formula	space group	system	functional	result
Nb₃GeN	Cmcm, #63	-	DFT-r2SCAN	cell volume per atom 14.5 Å3/atom
NiAsO₃(0001) slab	P3̄1m, #162	on: anion	r2SCAN+U	adsorption energy of atomic hydrogen on a surface anion -1.57 eV
Tl2SeS	Fmmm	-	DFT-r2SCAN	magnetic moment per atom 0.00 μB per atom
InClF2	P42/mnm	-	r2SCAN+rVV10	cell volume per atom 17.3 Å3/atom